{"compound": "orthorhombic Nb3WSn2", "space_group": "Amm2, #38", "method": "DFT-PBEsol", "remark": "without LO-TO splitting", "top optical phonon [cm-1]": 226}
{"compound": "tetragonal HfTiIr4Zn2", "space_group": "P4/mmm, #123", "method": "DFT (r2SCAN)", "volume [Å³/atom]": 14.7}